DFT results

wz-GaN:Mg,Ti with 8.33% Mg and 8.33% Ti as percentages of all cation sites, (0001) film, biaxial strain ε = +2%, one quasi-random cation arrangement in a Ga$_{40}$Mg$_4$Ti$_4$N$_{48}$ cell | r2SCAN+rVV10 (remark: not checked against measurements) | ε$_{11}$^S (static, ⊥ c): 10.84 | static k value along c at fixed strain: 12.38
wurtzite GaN with Ca on 16.7% of the cation sites and Hf on 16.7% of the cation sites, stress-free, one quasi-random Ga32Ca8Hf8N48 cell | DFT-HSE06 (remark: not checked against measurements) | ε$_{11}$^S (static, ⊥ c): 10.65 | static k value along c at fixed strain: 13.61
wz-AlN:Sr,Ti with 12.5% Sr and 12.5% Ti as percentages of all cation sites, fully relaxed Al$_{36}$Sr$_6$Ti$_6$N$_{48}$ supercell, one special quasi-random structure | DFT-r2SCAN | ε$_{11}$^S (static, ⊥ c): 10.31 | static k value along c at fixed strain: 11.96
wurtzite AlN with Ca on 12.5% of the cation sites and Si on 12.5% of the cation sites, stress-free, one quasi-random Al36Ca6Si6N48 cell | r2SCAN+rVV10 | ε$_{11}$^S (static, ⊥ c): 8.81 | static k value along c at fixed strain: 9.89
wurtzite-type GaN, fully relaxed cell | DFT-r2SCAN | ε$_{11}$^S (static, ⊥ c): 9.61 | static k value along c at fixed strain: 10.63
wz-AlN:Be,Ge with 4.17% Be and 4.17% Ge as percentages of all cation sites, fully relaxed Al$_{44}$Be$_2$Ge$_2$N$_{48}$ supercell, one special quasi-random structure | DFT (LDA) | ε$_{11}$^S (static, ⊥ c): 8.26 | static k value along c at fixed strain: 9.73
wurtzite-structure BeO with 41.7% of its cation sites occupied by Zn, fully relaxed Be$_{28}$Zn$_{20}$O$_{48}$ supercell, one special quasi-random structure | DFT (LDA) (remark: not checked against measurements) | ε$_{11}$^S (static, ⊥ c): 8.35 | static k value along c at fixed strain: 8.84 | in-plane optical dielectric constant (perpendicular to c): 3.66 | ion-clamped dielectric constant parallel to c: 3.75
wurtzite-structure Ga$_{0.75}$Sc$_{0.25}$N with 16.7% of its cation sites occupied by Y, fully relaxed Ga$_{28}$Sc$_{12}$Y$_8$N$_{48}$ supercell, one special quasi-random structure | r2SCAN+rVV10 (remark: not checked against measurements) | ε$_{11}$^S (static, ⊥ c): 11.47 | static k value along c at fixed strain: 15.50
wz-GaN:Zn,Zr with 16.7% Zn and 16.7% Zr as percentages of all cation sites, fully relaxed Ga$_{32}$Zn$_8$Zr$_8$N$_{48}$ supercell, one special quasi-random structure | DFT-PBEsol (remark: not checked against measurements) | ε$_{11}$^S (static, ⊥ c): 12.00 | static k value along c at fixed strain: 16.06
wz-GaN:Zn,Si with 16.7% Zn and 16.7% Si as percentages of all cation sites, (0001) film, biaxial strain ε = -2%, one quasi-random cation arrangement in a Ga$_{32}$Zn$_8$Si$_8$N$_{48}$ cell | DFT (LDA) (remark: not checked against measurements) | ε$_{11}$^S (static, ⊥ c): 9.61 | static k value along c at fixed strain: 10.87
wurtzite-structure Al$_{0.75}$Sc$_{0.25}$N with 8.33% of its cation sites occupied by Ga, (0001) film, biaxial strain ε = +3%, one quasi-random cation arrangement in an Al$_{32}$Sc$_{12}$Ga$_4$N$_{48}$ cell | DFT (LDA) (remark: not checked against measurements) | ε$_{11}$^S (static, ⊥ c): 10.05 | static k value along c at fixed strain: 15.24
wurtzite-structure Al$_{0.67}$Sc$_{0.33}$N with 25% of its cation sites occupied by Ga, fully relaxed Al$_{20}$Sc$_{16}$Ga$_{12}$N$_{48}$ supercell, one special quasi-random structure | DFT-r2SCAN | ε$_{11}$^S (static, ⊥ c): 9.94 | static k value along c at fixed strain: 12.97